First-principles data

Fe2CoPtNi2 (space group P4mm, no. 99), -1.6% (110) biaxial strain
functional: optB88-vdW
density of states within about 0.2 eV of the Fermi level: 1.059 states/eV per atom
spin polarisation near the Fermi level: -61.64 %
largest spin moment on one atom: 2.672 μB

Sr3CaLi2 (space group P4/mmm, no. 123), in the unit cell of Sr3CaZn2
functional: r2SCAN meta-GGA
phonon-limited resistivity at 300 K: 24.8 μΩ cm

Al4BAs3Sb2 (space group Cm, no. 8)
functional: GGA-PBEsol
transverse speed of sound in a polycrystal: 3.111 km/s
elastic Debye temperature: 362.1 K

CrZrAs2 (space group P-3m1, no. 164)
functional: r2SCAN meta-GGA
density of states within about 0.4 eV of the Fermi level: 0.430 states/eV per atom
highest zone-centre vibration of the computed cell: 264.2 cm⁻¹
largest spin moment on one atom: 3.142 μB

W2Ag2CuAl3 (space group P4mm, no. 99)
functional: vdW-DF-cx
volume: 15.2 Å³/atom

TlCu3O2 (space group P2), at 10 GPa
functional: mTASK
calculated band gap: 0.00 eV

CaIrCu (space group Imma, no. 74), in the unit cell of CaIrPd
functional: HSE06 hybrid DFT
density of states within about 0.2 eV of the Fermi level: 0.534 states/eV per atom

Cd2Zn3S2Se3 (space group Imm2, no. 44), +0.5% (001) biaxial strain
functional: r2SCAN meta-GGA
energy relative to the unstrained cell: 0.241 meV/atom
mean in-plane stress, positive in tension: 0.326 GPa

Ge5S3Se2 (space group R-3m, no. 166)
functional: HSE06 hybrid DFT
formation energy: -0.13 eV/atom

BaSr2As2 (space group P-3m1)
functional: DFT-LDA
formation energy: -1.15 eV/atom

Ba2Zn3Si (space group P-6m2, no. 187)
functional: PET-OMAD-S (machine-learned potential)
elastic constant C44: 18.16 GPa
Poisson's ratio (Hill average): 0.248
longitudinal speed of sound in a polycrystal: 3.681 km/s
transverse speed of sound in a polycrystal: 2.131 km/s
elastic Debye temperature: 235.6 K

Au2ZnAsS4 (space group I-42m, no. 121)
functional: SG4
density of states within about 0.2 eV of the Fermi level: 0.385 states/eV per atom